Al3P2As (P-4m2, #115) / GFN1-xTB (tight binding) / elastic constant C44: 45.63 GPa / Poisson's ratio (Hill average): 0.285 / Vickers hardness (empirical estimate): 5.258 GPa / longitudinal speed of sound in a polycrystal: 6.423 km/s / transverse speed of sound in a polycrystal: 3.520 km/s / elastic Debye temperature: 420.5 K
CaPdO3 (C2/m) / r2SCAN+D3(BJ)-ATM / lowest optical phonon at the zone centre (negative if imaginary): -99.47 cm⁻¹ / mean electronic relative permittivity: 5.839 / long-wavelength refractive index (mean over directions): 2.416
L12 AuNi3 / r2SCAN+rVV10 / net magnetic moment: 0.51 μB/atom; vs experiment: Ni0.75Au0.25 (alloy, Fm-3m): saturation moment per atom 0.32 μB (quenched solid solution, from saturation magnetisation extrapolated to 0 K)
W2Al (I4/mcm, #140) / optB88-vdW / elastic constant C33: 370.9 GPa / elastic constant C44: 111.5 GPa / Poisson's ratio (Hill average): 0.307 / longitudinal speed of sound in a polycrystal: 5.047 km/s / transverse speed of sound in a polycrystal: 2.664 km/s / elastic Debye temperature: 355.8 K
BaSBr (Immm, #71) / PBEsol / elastic Debye temperature: 142.4 K
Sr4Rh4PbSi3 (I4mm, #107) / PET-MAD-S 1.6 (machine-learned potential) (remark: doubtful: it relaxed to a cell whose proportions differ from the given one's by over 8%) / shear modulus (Hill average): 32.86 GPa / Young's modulus (Hill average): 79.37 GPa / elastic constant C11: 121.5 GPa / elastic constant C12: 14.70 GPa / elastic constant C13: 30.18 GPa / elastic constant C33: 46.58 GPa
ThCr2Si2-type LaNi2As2, (001) plane strained biaxially by -1.5% / r2SCAN-L / volume: 17.5 Å³/atom
NaLi3Cl3Br (Pm-3m, #221) / LDA (remark: doubtful: it includes the strain energy of another functional's geometry) / energy of mixing from Li4Cl3Br and Na4Cl3Br in the Pm-3m structure: 18.28 meV/atom
Ga5PBi3Sb (R3m, #160) / PBEsol / formation energy: 0.00 eV/atom
Cs2ScAlTe4 (C2), +1% biaxial strain in the (001) plane / PBEsol (remark: without LO-TO splitting) / highest zone-center phonon frequency: 336 cm-1
InBiS2 (P2/c, #13) / OFR2 / volume: 25.3 Å³/atom
Mn2PtGe (P4/mmm, #123), -3.6% axial strain along [100] at fixed cross-section / HSE06 / density of states within about 0.2 eV of the Fermi level: 0.322 states/eV per atom / spin polarisation near the Fermi level: -9.38 % / largest spin moment on one atom: 4.303 μB / energy relative to the unstrained cell: 11.48 meV/atom / uniaxial stress, positive in tension: -6.490 GPa
Fe2CoGe (F-43m, #216) / revTPSS / density of states within about 0.2 eV of the Fermi level: 0.444 states/eV per atom / mean Fermi velocity: 3.966 10⁵ m/s / spin polarisation near the Fermi level: 30.93 % / largest spin moment on one atom: 2.644 μB
Nb3Ir5 (Amm2, #38) / PBEsol / lowest optical phonon at the zone centre (negative if imaginary): 105.6 cm⁻¹
Ge7STe6 (R-3m) / revPBE0+SOC / calculated smallest direct gap: 0.838 eV
Nb2MoPt (Fm-3m, #225) / r2SCAN (remark: without LO-TO splitting) / highest zone-center phonon frequency: 209 cm-1
Pd3CuZn2 (P4/mmm, #123) / LAK / formation energy: -0.44 eV/atom
Ni4InGe3 (Im-3m, #229) / PET-OMat-S (machine-learned potential) / lowest optical phonon at the zone centre (negative if imaginary): -44.35 cm⁻¹
Mn2B2Si (Cmmm), -2.4% biaxial strain in the (001) plane, other dimensions held / HSE06 (remark: without LO-TO splitting) / highest zone-center phonon frequency: 1042 cm-1
CuHg2AlTeS3 (P1, #1) / HSE06 / volume: 24.1 Å³/atom
BSi2As (I-42d, #122), (001) plane strained biaxially by +0.75% / r2SCAN / lowest optical phonon at the zone centre (negative if imaginary): 158.5 cm⁻¹
Ga2InB2P5 (Cm, #8) / MACE-MPA-0 (machine-learned potential) (remark: without LO-TO splitting) / highest zone-center phonon frequency: 499 cm-1
LaSnP2 (P4/mmm, #123) / RPA@r2SCAN (remark: doubtful: the cell and its end members may not have kept one structure) / energy of mixing from SnP and LaP in the Fm-3m structure: 169.1 meV/atom
Sr2RuGa (R3m, #160), P = 4.5 GPa / PBEsol / lowest optical phonon at the zone centre (negative if imaginary): 87.83 cm⁻¹
BaCd2F6 (Immm, #71) / r2SCAN / mean electron effective mass: 0.48 m_e
Ba3Sc2ZrO9 (P-3m1, #164), (11-20) plane strained biaxially by +1.5% / PBEsol / density of states within about 0.4 eV of the Fermi level: 0.806 states/eV per atom / energy relative to the unstrained cell: 4.746 meV/atom / mean in-plane stress, positive in tension: 3.419 GPa
Hf2TiSe4S2 (P-1, #2) / rVV10 / formation energy: -1.33 eV/atom
VRuPt2 (P4/mmm, #123) / rev-vdW-DF2+SOC / density of states within about 0.2 eV of the Fermi level: 0.978 states/eV per atom / largest spin moment on one atom: 0.367 μB / largest orbital moment on one atom, in size: 0.008 μB
Cd3SnSe4 (I-42m), +2% uniaxial strain along [100], other dimensions held / mBEEF / energy relative to the unstrained cell: 1.275 meV/atom / uniaxial stress, positive in tension: 1.022 GPa
MoSi2-type Au2Al, (001) plane strained biaxially by -1% / LDA / volume: 15.7 Å³/atom
WAg5 (R32, #155) / PBEsol / elastic constant C33: 231.5 GPa / elastic constant C44: 27.22 GPa / Poisson's ratio (Hill average): 0.371 / longitudinal speed of sound in a polycrystal: 4.134 km/s / transverse speed of sound in a polycrystal: 1.869 km/s / elastic Debye temperature: 247.2 K
Y2SSe2 (Immm, #71), (100) plane strained biaxially by -3% / DD-r2SCANH / calculated band gap: 2.22 eV